PtAu2NiSi4 (space group Pm) by r2SCAN+rVV10 → mean density of states in a window of roughly ±0.2 eV centred on EF 0.255 states/eV per atom